Calculated properties

According to WC, a L10 FeNi(110) slab (slab thickness = 5.2 Å) has a surface energy σ of 3.07 J/m².

According to MACE-MPA-0 (machine-learned potential), a CGe<sub>3</sub>Sn<sub>2</sub>(11-20) slab (P3m1, no. 156) (slab thickness = 3.9 Å) has a surface energy σ of 0.58 J/m².